DFT results

With r2SCAN ΔSCF, we obtain for the Zr_Si–C_Si pair in quartz (SiO2) (P3221) (charge 0, atom: O with 1 C at 1.36 Å and 1 Zr at 1.97 Å, 1.4 Å from the defect) (remark: such values missed their lab check) a binding-energy shift of the O 1s photoemission peak from its position in the defect-free material of -0.51 eV, an initial-state contribution to the O 1s core-level shift relative to the perfect crystal of 0.10 eV and a final-state relaxation contribution to the O 1s BE shift from the perfect-lattice value of -0.61 eV.
Calculations on the 180° domain wall parallel to (21-30) in Zn0.750Mg0.250O (wurtzite, P6_3mc) (an IDB* with a kink every 2½ cells, whose step moves those kinks, one random arrangement of 216 sites) with LDA on r2SCAN+rVV10 geometries (remark: not checked against measurements) yield a domain wall energy of 202 mJ/m².
With ωB97M-V/C-PCM//B3LYP-D4, we obtain for H3O⁺-assisted hydrolysis of Ga(OH)2(H2O)–PH2 (a cluster mimicking GaP) at the Ga–P bond in water (no further explicit waters, etchant at 1 mol/L, hydrolysis) (remark: this method missed its lab check; the change with temperature is unreliable; the metal has fewer neighbors than in many solids, so may react far more easily than its film; the metal may hold too few waters; with so few waters the separated reactants lie too high, so the etchant seems too reactive; ωB97M-V's barriers on metals are below measured ones) a log10 of the Eyring rate constant per bond (s⁻¹) at 80 °C and 1 M etchant of 1.0 and a log10 of the Eyring rate constant per bond (s⁻¹) at 160 °C and 1 M etchant of 3.1.
With r2SCAN+rVV10, we obtain for a polar o-phase (Pca21) ZrO2 (101) film with 8 layers of metal ions and vacuum on both sides (polar axis c, with 1 × (F⁻ added on the positive face and O replaced by F on the negative face) per 37 Å² cell) (remark: not checked against measurements) a mean bond length of F bound to 1 cation (at the polarization's negative face) of 1.92 Å, a mean Bader charge of F bound to 1 cation (at the polarization's negative face) of -0.71 e, a mean cation–O bond length for 3-coordinate O on the negatively polarized surface of 2.13 Å and a mean Bader charge on O atoms coordinated to 3 cations on the negatively poled surface of -1.32 e.
Calculations on gaseous Au(NH3)⁺ (singlet, cation of: amminegold) with ωB97X-D3(BJ) yield an E_ZPE of 1.069 eV, a lowest harmonic vibrational wavenumber of 450 1/cm and a maximum harmonic vibrational wavenumber of 3574 1/cm.
Calculations on the L12 Al3Sc Σ5 (210)[001] symmetric tilt boundary with Ta replacing Al (0.89 solute atoms per nm²) with r2SCAN meta-GGA yield a smallest distance between an tantalum atom and any aluminum atom of 2.71 Å, a smallest distance between an tantalum atom and any scandium atom of 2.96 Å and an increase in normal expansion over the pure, solute-free grain boundary of 0.01 Å.
Calculations on the reaction Hf(NMe2)4 → Hf(NMe2)3* + NMe2* (Hf(NMe2)4 = tetrakis(dimethylamido)hafnium) at a full inhibitor layer of trimethoxy(phenyl)silane (bound by SiPh(OMe)3 → SiC9H13O3* + ½ H2; 1.3 per nm²) on clean W(110) (1.48 nm² cell) with r2SCAN+rVV10 (remark: not checked against measurements) yield an ETS − E(separated reactants) of 0.03 eV, a ΔE‡ (from the adsorbed state) of 1.13 eV, a shift of the transition-state energy by the inhibitor, inhibited less uninhibited surface, each at its best site of 3.62 eV and a reaction energy to the adsorbed products, relative to the separated reactants of -1.25 eV.
With harmonic transition-state theory on optB88-vdW//rev-vdW-DF2, we obtain for the reaction SiH3F* → SiH2F* + H* on Mo(110) (remark: the same calculation in rev-vdW-DF2 missed its lab check on barriers; it probably has a faster way to split) a log10 of the forward rate coefficient in s⁻¹ at 200 °C of 12.8, a log10 of the forward rate coefficient in s⁻¹ at 300 °C of 12.8, a log10 of the forward rate coefficient in s⁻¹ at 400 °C of 12.8, a log10(k_rev/s⁻¹) at 300 °C, per site at unit coverages of 8.7 and a log10 of the reactive uptake coefficient per gas-surface collision at T = 300 °C of 0.0.
With HSE06+D3(BJ)//r2SCAN+rVV10, we obtain for a 4-atom Ru cluster on a free monolayer of MoS2, with one top S in 16 missing (unreacted with the surface) (remark: the same calculation in r2SCAN+rVV10 missed its lab check; rests on an intact structure that is metastable against reacting with the surface) an energy of the heaped or upright form less the flat-lying form of 0.06 eV.
Calculations on the reaction SiFN(CH3)2* → N(CH3)2* + SiF* on Si-terminated hexagonal MoSi2(10-11) with RPBE//rev-vdW-DF2 (remark: no saddle was found on the path) yield an Ea along the proposed path (from the adsorbed reactant) of 0.43 eV.
Calculations on Co(C2H4)Cl adsorbed on Co(0001) with rev-vdW-DF2 (remark: this method missed its lab check) yield an E_f (vs. Co(s), CH4(g), HCl(g), H2(g)) of 0.58 eV.
With ωB97X-D3(BJ), we obtain for gaseous SnH (name: tin monohydride) an E_ZPE of 0.109 eV and a harmonic vibrational frequency of 1759 1/cm.
With r2SCAN + spin-orbit coupling + Boltzmann transport with a constant mean free path, we obtain for SrNi2Al9 (P6/mmm) (r2SCAN structure) (remark: the same calculation in r2SCAN missed its lab check; the mean Hall coefficient's sign depends on the scattering that is assumed) an ordinary Hall coefficient for B ∥ a and ωcτ ≪ 1 at 295 K (RH < 0 for electrons) of -1.41 ×10⁻¹⁰ m³/C, a normal Hall coefficient at 295 K in a weak magnetic field parallel to c (negative for n-type conduction) of -1.10 ×10⁻¹⁰ m³/C and a direction-averaged initial slope dρ_H/dB of the ordinary Hall resistivity at 295 K (negative if electron-like) of -1.31 ×10⁻¹⁰ m³/C.
Calculations on the reaction SiMe3(NMe2) → SiMe3* + NMe2* (dissociative adsorption) on pristine anatase TiO2(101) (1.16 nm² cell) with ωB97M-V//r2SCAN+rVV10 (remark: r2SCAN+rVV10 missed its lab check on barriers) yield a transition-state energy relative to the adsorbed state of 0.84 eV, a saddle-point energy relative to the separated reactants of -0.48 eV, a reverse reaction barrier of 0.87 eV and an Ea,overall (largest energy increase from any state to a later one) of 0.84 eV.
With scalar-relativistic Hartree-Fock, we obtain for a pair of neutral Sc and Xe atoms in vacuum (lowest electronic state found, classical scattering by the repulsive part of the potential, by centre-of-mass energy) (remark: not checked against measurements) a momentum transfer cross-section σmt at a collision energy of 100 eV of 5.31 Å², a momentum transfer cross-section σmt at a collision energy of 300 eV of 3.07 Å², a momentum transfer cross-section σmt at a collision energy of 1000 eV of 1.51 Å² and a momentum transfer cross-section σmt at a collision energy of 3000 eV of 0.752 Å².
With r2SCAN ΔSCF on HSE06 geometries, we obtain for an O atom (bonded to 1 Ga at 1.96 Å, 2 Zn at 1.98 to 2.12 Å and 1 In at 2.09 Å; 2.9 Å from the defect's centre; 2.8 Å into the amorphous InGaZnO4 from the interface) at an O vacancy with added 2 F (charge 0; 2.0 Å into the amorphous InGaZnO4 from the interface) in a stack of amorphous InGaZnO4 with an amorphous SiO2 overlayer (model #2) (remark: atoms' shifts narrowly missed their lab check; one small model of the interface) a defect-induced shift in the O 1s binding energy of the same atom of -0.41 eV.